Computed values

Q: What does HSE06 give for NaTlS (P4/nmm, No. 129)?
A: The calculated direct gap E_g^dir is 1.95 eV and the density is 5.56 g/cc.